{"formula": "AsI3", "sg": "R-3", "xc": "r²SCAN+rVV10", "elastic shear modulus [GPa]": 9, "elastic modulus (E) [GPa]": 20}
{"formula": "Hf2Zr2Hg2C3", "sg": "P-3m1", "xc": "PBEsol", "bulk modulus B0 [GPa]": 152}
{"formula": "Pr(SeH)Se", "sg": "P63/m, #176", "xc": "r²SCAN", "remark": "4f levels left out", "theoretical electronic band gap [eV]": 1.1}
{"formula": "NaTi2N3", "sg": "P-3m1, #164", "xc": "r²SCAN", "density [g/cm^3]": 4.20, "energy relative to the most stable decomposition products [meV atom⁻¹]": -67, "cohesive energy of the solid [eV per atom]": 5.64}